First-principles data

At the DFT (r2SCAN) level, the (10-1) face of calcium gallium ruthenium oxide (Ca2GaRuO6) (P21/c, monoclinic) (top layer a half-occupied layer of O, then a half-occupied layer of O and O) shows a m_loc of the uppermost Ru sites of 1.31 Bohr magnetons. According to r²SCAN+U+rVV10, the (100) face of chromium pentafluoride (CrF5) (Pbcm, orthorhombic) (top layer F, then F and Cr) has a m_loc of the uppermost Cr sites of 0.83 Bohr magnetons. According to DFT (r2SCAN), the (111) surface of EuPt2 (Fd-3m) (ending in half a plane of Pt over Eu) has a m_loc of the uppermost Eu sites of 6.87 Bohr magnetons. At the DFT (r2SCAN) level, the (110) face of barium iron nickel nitride (Ba2FeNi2N2) (Cmce, orthorhombic) (top layer a half-occupied layer of Fe, then N) shows a m_loc of the uppermost Fe sites of 2.76 Bohr magnetons and a m_loc of the uppermost Ni sites of 0.35 Bohr magnetons. According to DFT (r2SCAN), the (103) face of cerium cobalt silicide (CeCo2Si2) (I4/mmm, tetragonal) (top layer Co, then Si) has a m_loc of the uppermost Co sites of 1.29 Bohr magnetons and a m_loc of the uppermost Ce sites of 0.91 Bohr magnetons. At the DFT (r2SCAN) level, the (100) face of chromium boride (Cr3B2) (P4/mbm, tetragonal) (top layer a half-occupied layer of Cr, then B) shows a m_loc of the uppermost Cr sites of 3.19 Bohr magnetons. According to DFT (r2SCAN), the (102) surface of Cu[B(OH)4]Cl (P4/n) (ending in Cl (out of Cu2O2H2Cl2) over H (out of OH), O (out of BO), half a plane of H, half a plane of H, O, B (out of BO), O (out of OH), Cu2O2H2Cl (out of Cu2O2H2Cl2) and OH) has a m_loc of the uppermost Cu sites of 0.69 Bohr magnetons. According to DFT (r2SCAN), the (110) surface of CuCrSnS4 (Imma) (ending in half a plane of Cu over S) has a m_loc of the uppermost Cr sites of 2.68 Bohr magnetons.